Simulation summary

α-cristobalite SiO2(101) with 4.9 single silanols per nm², band of the Hf-O stretch of OH bonded to Hf (mixed with the bend of OH bonded to Hf; the 2nd highest in wavenumber of 3 such; one mode per cell) at the reacting site before the step Hf-O-H* + SiCl4 → Hf-O-SiCl3* + HCl (earlier: HfCl4 binds at O-H and loses Cl as HCl, then H2O replaces the grafted group's Cl with OH, releasing HCl (three times)), 1.6 nm² cell by r²SCAN+rVV10 (remark: not checked against measurements; less sure, as it couples to atoms that were held) → IR band intensity per simulation cell (electric field along the surface normal) 1.0 km/mol
clean (2 × 1) Si(001) surface, band of the umbrella of SiH3 bonded to Si (one mode per cell) at the reacting site after the step SiH4(g) → SiH3* + H* (at the two atoms of one dimer (bare Si and bare Si)), 2.4 nm² surface cell by DFT-PBEsol (remark: not checked against measurements; the product may have lower forms) → IR band intensity per simulation cell (electric field along the surface normal) 110 km/mol